formula & system & functional & mean Be–As distance over 3 neighbors of the defect Be atom in a 64-site cell with one k-point [angstrom] \\
\hline
zincblende GaAs & missing As atom neighboring a Be-for-Ga substitution, Cs-symmetric defect, net charge 0 & RPBE at r²SCAN's lattice & 2.199 \\